DFT results

According to r2SCAN with semicore states, a Ga atom (bonded to 5 O at 1.87 to 1.98 Å) in amorphous oxide of In and Ga in the atomic ratio 1:2 (defect-free, quenched sample 5) (remark: such values missed their lab check; a learned potential made the glass) has a quadrupole coupling C_Q of ⁷¹Ga of -18.2 MHz.

According to rev-vdW-DF2, an ordered monolayer of the alcohol C8H18O (R-OH → RO* + H*, R = octyl, H* on a surface anion) on adsorbate-free wurtzite-structure ZnO(101̄0) (2.98 molecules per nm², 1 per cell) (remark: not checked against measurements) has a reaction energy per molecule (from the uncoated surface and the gas, negative if favourable) of -1.96 eV and a reaction energy per area (from the uncoated surface and the gas, negative if favourable) of -5.8 eV/nm².

At the r2SCAN with semicore states level, a Ga atom (bonded to 4 O at 1.81 to 1.93 Å) in amorphous oxide of Ga and Zn in the atomic ratio 5:1 (defect-free, quenched sample 4) (remark: such values missed their lab check; a learned potential made the glass) shows a quadrupole coupling C_Q of ⁷¹Ga of 21.6 MHz.

According to HSE, Sc on Hf's site next to Zr on Hf's site in monoclinic HfO2 [P21/c] (charge 0, spin 1/2, about C1 symmetry, nucleus: Hf with 7 O at 2.03 to 2.21 Å, 2.14 Å from the atom with the most spin) has a net spin on the atom (in its Voronoi cell) of -0.013 electrons, a net s spin on the atom (in its PAW sphere) of -0.001 electrons, a net p spin on the atom (in its PAW sphere) of -0.001 electrons and a net d spin on the atom (in its PAW sphere) of -0.014 electrons.

At the HSE level, an O vacancy near the interface of La-doped HfO2/SiO2 on Si(001) (4.8 Å into the amorphous HfO2 from interface 2, the first interface of SiO2 with HfO2, total charge 0, reaction: the O vacancy + H2 → 2 H on its cations) (remark: one path at one site in one model; not checked against measurements) shows an energy of the transition state relative to the neutral site alone and H2 in the gas of 0.33 eV and an energy of the final state relative to the neutral site alone and H2 in the gas of -2.04 eV.

At the r2SCAN+rVV10 level, one Li adatom on 6% biaxially tensile-strained free-standing monolayer 1H-MoS₂ with two S vacancies, one on each face, as near as they can be (where it lands) (remark: this method missed its lab check) shows a distance from the sheet's mid-plane of 2.47 Å.

According to r2SCAN ΔSCF, an In atom (neighbours O at 2.07, 2.09, 2.14, 2.15 and 2.24 Å; nearest metal Zn at 2.92 Å; 2.34 Å from the defect) at an O vacancy (charge +2; the missing O was bonded to 2 In and 1 Zn; nearest metals Zn at 2.3 Å, In at 2.3 Å, In at 2.5 Å, Zn at 3.0 Å and Zn at 3.1 Å) in amorphous oxide of In and Zn in the atomic ratio 5:1 (remark: not checked against measurements; a learned potential made the glass; without the cell's charged background, about 0.2 eV higher per unit of positive charge) has a core-level In 3d binding-energy shift (relative to its element's mean in the defect-free film) of 0.36 eV.

At the r2SCAN+rVV10//rev-vdW-DF2 level, c-[CCHCHCHCH] adsorbed on NiAl(100) with Al termination (remark: the same calculation in rev-vdW-DF2 missed its lab check) shows a formation energy (against CH4(g) and H2(g)) of 5.07 eV.

According to HSE06 ΔSCF on r2SCAN geometries, an In atom (neighbours O at 2.05, 2.13, 2.15, 2.17 and 2.38 Å; nearest metal Zn at 2.79 Å; 3.98 Å from the defect) at interstitial H (charge +1; as a hydroxyl; nearest metals Zn at 2.4 Å, Zn at 2.5 Å, Zn at 2.5 Å, In at 2.6 Å and In at 2.7 Å) in amorphous oxide with a metal composition of In:Ga:Zn = 5:1:3 (remark: not checked against measurements; a learned potential made the glass; the structure isn't a minimum in HSE06; includes a lasting rearrangement of the glass; without the cell's charged background, about 0.2 eV higher per unit of positive charge) has a core-level In 3d binding-energy shift (relative to its element's mean in the defect-free film) of 0.25 eV.

At the LAK on r2SCAN geometries level, bulk ZnTe (F-43m) in which 1.56% of the zinc sites are occupied by gallium (impurity density 2.8×10²⁰ cm⁻³) (periodic array of neutral dopants, at the undoped r2SCAN+rVV10 lattice, no spin-orbit coupling) (remark: not checked against measurements) shows an energy of the conduction valley at L relative to the band edge (undoped host) of 0.255 eV.

According to r2SCAN molecular dynamics, the F primary knock-on atom (PKA) in AlF₃ (α-AlF3 structure, bonded to 2 Al, 176-atom cell at 0 K, kicked about 3° off the line of one of its bonds, away from that neighbour, 29° from pointing at a bonded neighbour, 57° from the c axis, on a line that passes 0.8 Å from the F atom 5.0 Å ahead, one trajectory after a recoil of 39.1 eV) has a potential energy over the perfect crystal's (at 30.71 fs) of 18.88 eV, a potential energy over the perfect crystal's (at 46.53 fs) of 24.74 eV, a potential energy over the perfect crystal's (at 67.36 fs) of 27.32 eV, a potential energy over the perfect crystal's (at 102.41 fs) of 22.60 eV, a potential energy over the perfect crystal's (at 153.81 fs) of 20.29 eV and a potential energy over the perfect crystal's (at 227.25 fs) of 18.40 eV.

At the r²SCAN level, CoSi [P2₁3] (B20 structure, in tension along [111], other stresses relaxed) shows a transverse strain (along [2-1-1], at 30% tensile strain) of -6.6 %.

At the RPBE on r2SCAN geometries level, K on Ti's site in TiN [Fm-3m] (rich limits set by the pure elements or spontaneous vacancies, ignoring other compounds) (remark: not checked against measurements) shows a solution energy (Ti-rich, K from bulk K) of 5.86 eV and a solution energy (N-rich, K from bulk K) of 4.10 eV.

At the RPBE level, Sc at the Mo(110)/α-Al₂O₃(0001) coincidence interface with Al-terminated α-Al₂O₃ (one solute atom per 0.77 nm², matched at 11:4 surface cells, rotated by 7.1°, Al2O3 strained by 2.4% and -3.9%) (remark: not checked against measurements; an idealized interface, with no sites tried inside the Al2O3; the cell's two interfaces act on each other across the thin layer) shows a segregation energy from a substitutional site in bulk Mo (negative if bound) (most stable site) of -2.56 eV.

At the r2SCAN+rVV10 on r2SCAN geometries level, an added lanthanum atom in borosilicate glass with B:Si = 4:15 (charge +2, Fermi level at mid-gap, mean over cells' lowest sites) (remark: not checked against measurements; the glass is a bond-switching model) shows a solution energy (against bulk La) of -0.61 eV and a solution energy (against a free La atom) of -4.82 eV.

At the r2SCAN on HSE06 geometries level, the Mg_{Si}–P_{C} complex in 4H-SiC [P6₃mc] (4H polytype, charge +2, spin 3/2, on the quasi-cubic site of C and the quasi-cubic site of Si, about C3v symmetry, nucleus: P with 3 Si at 2.17 Å and 1 Mg at 2.39 Å, part of the defect, 3.18 Å from the atom with the most spin) shows a net spin on the atom (in its Voronoi cell) of 0.202 electrons.

At the HSE06-D3(BJ)//r2SCAN+rVV10 level, the etch step (*Ge)2(*GeH)GeH + HF(g) → (*Ge)2GeHF + *GeH2 (HF breaking the Ge-Ge dimer bond) on Ge(100)-(2×1), with one H on each dimer atom (1.28 nm² cell) (remark: not checked against measurements) shows an adsorption energy before reaction (negative if bound) of -0.20 eV.

At the r²SCAN level, Cu replacing Ga at a mixed edge–screw threading dislocation with an a+c Burgers vector in GaN [P6₃mc] (Burgers vector 1/3⟨11-23⟩, line along [0001], glide plane (1-100), lowest core structure found, one defect per 10.4 Å of line) (remark: this method missed its lab check in Si; may not be converged with the cell's size) shows a binding energy to the dislocation (positive if they attract, charge -1) of 2.13 eV, a binding energy to the dislocation (positive if they attract, charge 0) of 2.33 eV and a binding energy to the dislocation (positive if they attract, charge -2) of 2.18 eV.

According to r2SCAN+rVV10, the reaction OH* + EtOH → OEt* + H2O (surface group's replacement) on InGaZnO₄ (amorphous, OH coverage 6.9 nm⁻²) (1.16 nm² cell) (remark: one patch of a glass that a learned potential made) has a highest occupied level of the slab (before the step, relative to vacuum) of -5.86 eV, a lowest unoccupied level of the slab (before the step, relative to vacuum) of -3.99 eV and a change in the cell's outward dipole (at the transition state, from the surface before the step) of 0.41 e Å.

At the ωB97M-V/SMD//B3LYP-D4 level, Cd-Te bond breaking by H₃PO₄(aq) in CdTe modeled as a Cd(OH)(H₂O)₂-TeH cluster (3 further explicit waters, etchant at 1 mol/L, a path on which the metal first binds the new group) (remark: this method missed its lab check; a structure keeps a stray imaginary mode; includes the metal's uptake of water; the metal may hold too few waters) shows a Gibbs energy of the reactant complex relative to the separated reactants (25 °C) of -49.2 kJ/mol, a Gibbs energy of the first transition state relative to the separated reactants (Cd-O forms, 25 °C) of -40.3 kJ/mol, a Gibbs energy of the intermediate relative to the separated reactants (with the bond whole and a new group other than water on the metal, 25 °C) of -60.1 kJ/mol, a Gibbs energy of the second transition state relative to the separated reactants (Cd-O forms and Cd-Te breaks, 25 °C) of -8.2 kJ/mol and a Gibbs energy of the product complex relative to the separated reactants (25 °C) of -11.4 kJ/mol.

According to DD-r2SCAN, vanadium (V, which isn't a vacancy) on Al's site in wurtzite AlN [P63mc] (in its lowest form at each charge) (remark: not checked against measurements) has a lowest principal value of the elastic dipole (positive if it expands the crystal) (charge 0) of 3.1 eV, a middle principal value of the elastic dipole (positive if it expands the crystal) (charge 0) of 6.3 eV and a highest principal value of the elastic dipole (positive if it expands the crystal) (charge 0) of 6.3 eV.

According to BEEF-vdW on rescaled rev-vdW-DF2 geometries, one iridium atom incorporated on the cobalt sublattice of CoAl at 0.2 Å below the Al/Co-terminated (110) face (remark: the same calculation in rev-vdW-DF2 missed its lab check on pure metals) has a substitution energy (Ir taken from solid Ir, Co returned to ferromagnetic solid Co) of -0.97 eV and a segregation energy (from the like site 4.1 Å deep, negative if this site is favored) of -0.37 eV.

At the HSE06 ΔSCF level, an added N atom (bonded to 4 Zn at 1.88 to 1.93 Å; 2.1 Å into the amorphous InGaZn4O7 from the interface) at an O vacancy with added N (charge -1; 2.1 Å into the amorphous InGaZn4O7 from the interface) in a stack of amorphous Al₂O₃/amorphous InGaZn₄O₇ heterostructure (remark: atoms' shifts narrowly missed their lab check; one small model of the interface) shows a core-level N 1s binding energy (from the valence band maximum of amorphous InGaZn4O7, calibrated to one measured line) of 392.94 eV.

At the HSE06 on r2SCAN geometries level, a Ga atom (bonded to 4 O; 3.96 Å from the defect) at an O vacancy (charge 0; the missing O was bonded to 4 Zn; nearest metals Zn at 1.8 Å, Zn at 1.8 Å, Zn at 1.9 Å, Zn at 3.0 Å and Ga at 3.3 Å) in amorphous Ga-Zn oxide (Ga:Zn = 1:1) (remark: such values missed their lab check; a learned potential made the glass; the sign means little, as η is near 1) shows a quadrupole coupling C_Q of ⁷¹Ga of -19.3 MHz.

At the GGA-PBEsol level, the band of the symmetric Mo-O stretch of O bonded to Mo (one mode per cell) at the reacting site after the step Si-H* + MoO2Cl2 → Si-MoO2Cl* + HCl on 2×1-reconstructed (100) face of silicon with one hydrogen atom chemisorbed on every dimer atom (1.2 nm² cell) (remark: not checked against measurements; another conformer than in r2SCAN+rVV10; the product may have lower forms) shows an infrared intensity (per cell, field normal to the surface) of 17 km/mol.

According to r2SCAN+rVV10//rev-vdW-DF2, cleavage of SiH₂I₂* into SiH₂I* and I* on NiSi(111) with Ni/Si termination and 5.2 preadsorbed I per nm² (1.16 nm² cell) (remark: not checked against measurements; it may split as it lands; the layer rearranges into a higher form than its reference, and a lower one may exist; an adsorbed state may be short-lived) has a reaction energy (each species adsorbed separately) of 0.21 eV.

At the r2SCAN-D4/SMD//B3LYP-D4 level, the aqueous cleavage of the Sn-O bond of SnF3-OSi(OH)3 (a cluster model of a silicate of Sn) by HF2⁻ (3 further explicit waters, etchant at 1 mol/L, a path on which the metal first binds the new group) (remark: this method missed its lab check; the change with temperature is unreliable; the metal has fewer neighbors than in many solids, so may react far more easily than its film; the metal may hold too few waters; ωB97M-V's barriers on metals are below measured ones; forms with a further bridge, which can be much lower, were left out) shows a log10 of the Eyring rate per bond in s⁻¹ (80 °C, 1 mol/L of etchant) of 4.8.

According to GGA-PBEsol, Ag at the Ru(0001)/N-terminated WC-type TaN(0001) coincidence interface (one solute atom per 1.01 nm², matched at 16:13 surface cells, rotated by 13.9°, TaN strained by 2.2% and 2.2%) (remark: the same calculation in r2SCAN missed its lab check; an idealized interface, with no sites tried inside the TaN; the fracture surfaces are metastable) has a Rice-Wang change in the work of separation per solute atom (negative if embrittling) (solute on the Ru fracture surface) of -0.91 eV.

At the r²SCAN level, a Zn atom (bonded to 4 O; 2.99 Å from the defect) at an O vacancy holding one H (charge -1; as H on metal; the missing O was bonded to 1 In and 3 Zn; nearest metals In at 1.5 Å, Zn at 1.8 Å, Zn at 1.9 Å, Zn at 2.2 Å and In at 3.3 Å) in amorphous In-Zn oxide (In:Zn = 1:3) (remark: not checked against measurements; a learned potential made the glass; it may ionize in a larger cell; metals trap two of the electrons, and in HSE06 such forms are almost never as stable as charge +1; without the cell's charged background, about 0.2 eV higher per unit of positive charge; with the core hole its sign may differ) shows an initial-state Zn 1s binding-energy shift (relative to its element's mean in the defect-free film) of 0.10 eV and an initial-state Zn 1s binding-energy shift (relative to the same atom without the defect) of -0.03 eV.

According to DD-r2SCAN, S on O's site in β-Ga2O3 [C2/m] (on the O site with 3 Ga neighbours at a mean 1.91 Å, net spin 1 μB at charge +1 and 0 μB at charge 0) (remark: one charge is never the lowest (negative U)) has a mass-weighted displacement ΔQ between the charge states (+1/0) of 2.86 amu^½ Å and a largest displacement of an atom between the charge states (+1/0) of 0.23 Å.

At the PBEsol on rescaled r2SCAN geometries level, an unsupported 1.12-nm-thick nanosheet with (110) faces, made of HfN [Fm3̄m] (7 atomic layers) shows a largest atomic magnetic moment of 0.23 μB, a lowest atomic magnetic moment (negative if opposed to the largest) of 0.00 μB and a net sum of the atomic magnetic moments (per 14-atom cell) of 0.51 μB.

According to DD-PBE0 on HSE06 geometries, the Ga_{Al}–Hᵢ complex in theta-Al₂O₃ (charge 0, spin 1/2, on the Al site with 4 O at a mean 1.77 Å, about C1 symmetry) (remark: this charge is never the stable one) has a net spin on all the Al atoms of 0.04 electrons, a net spin on all the Ga atoms of 0.03 electrons, a net spin on all the H atoms of 0.52 electrons and a net spin on all the O atoms of 0.41 electrons.